First-principles data

| Compound | System | Functional | Remark | Electronic reaction energy [eV] | Reaction free energy with each gas at 1 bar (200 °C) [eV] | Reaction free energy with each gas at 1 bar (300 °C) [eV] | Reaction free energy with each gas at 1 bar (400 °C) [eV] |
|---|---|---|---|---|---|---|---|
| reaction Ni(dmap)2(g) + 2 BH3(g) → Ni(s) + 2 BH2OCH(CH2N(CH3)2)(CH3)(g) + H2(g) | dmap: 1-dimethylamino-2-propoxide | r2SCAN+rVV10//rev-vdW-DF2 | this method missed its lab check, putting depositions too far uphill | -4.49 | -4.32 | -4.31 | -4.29 |
| the reaction 1/2 [CoCl2]2(g) + 5/2 SiH4(g) → CoSi2(s) + 1/2 SiCl4(g) + 5 H2(g) | - | optB88-vdW//rev-vdW-DF2 | this method missed its lab check, putting depositions too far uphill | -3.64 | -4.69 | -4.89 | -5.09 |